{"compound": "Ba2MgAl2As4", "space_group": "P-1, No. 2", "system": "Ag on the Mg site (AgMg), site fraction 1/4", "method": "PET-OMAD-S+D3(BJ) (machine-learned potential)", "substitution energy [eV]": 1.81}
{"compound": "SrHF", "space_group": "P4/nmm", "system": "(100) surface, 14.3 Å film", "method": "LAK", "remark": "doubtful: it includes the strain energy of another functional's geometry", "surface energy [J/m2]": 0.63}
{"compound": "rhombohedral LaAlO3", "system": "In on the Al site (InAl), site fraction 1/8", "method": "r²SCAN", "remark": "doubtful", "substitution energy [eV]": 5.20}
{"compound": "Sc3Rh2In3", "space_group": "P-62m, No. 189", "system": "Ir on the Rh site (IrRh), site fraction 1/6", "method": "HSE", "substitution energy [eV]": 0.13}
{"compound": "FePd2Ni5", "space_group": "C2/m, No. 12", "method": "r²SCAN", "density of states within about 0.4 eV of the Fermi level [states/eV per atom]": 0.908, "spin polarisation near the Fermi level [%]": -64.33, "largest spin moment on one atom [μB]": 3.106}
{"compound": "Ir2Cu3", "space_group": "R-3m, No. 166", "system": "(10-11) surface, 6.9 Å thin film", "method": "HISS", "remark": "doubtful: it includes the strain energy of another functional's geometry", "surface energy [J/m2]": 2.27}
{"compound": "GeHfO3", "space_group": "R3m, No. 160", "system": "(11-20) surface, 8.6 Å thin film", "method": "EV93", "calculated smallest direct gap [eV]": 3.010}
{"compound": "La2PdGe2", "space_group": "C2/m, No. 12", "system": "neutral Ge antisite on the Pd site (GePd), 30-atom simulation cell", "method": "r²SCAN", "mean outward shift of the defect site's first shell of neighbours [Å]": 0.051, "largest shift of a host atom [Å]": 0.127}
{"compound": "BaBi4O6Cl2", "space_group": "I4/mmm", "system": "S substituting for Cl, 1 in 4", "method": "PET-OMAD-S (machine-learned potential)", "remark": "doubtful: it includes the strain energy of another functional's geometry", "substitution energy [eV]": 1.53}
{"compound": "W3CoNiAl3", "space_group": "P-62c, No. 190", "method": "SOGGA", "remark": "doubtful: it includes the strain energy of another functional's geometry", "energy of mixing from W3Co2Al3 and W3Ni2Al3 in the P-62m structure [meV/atom]": 5.877}
{"compound": "MgAc2O4", "space_group": "I4/mmm", "method": "HSE", "calculated widest gap near the Fermi level [eV]": 3.880, "calculated gap between filled and empty levels [eV]": 3.880}
{"compound": "Au2Ag7", "space_group": "P-62m, No. 189", "method": "HSE", "density of states within about 0.2 eV of the Fermi level [states/eV per atom]": 0.242}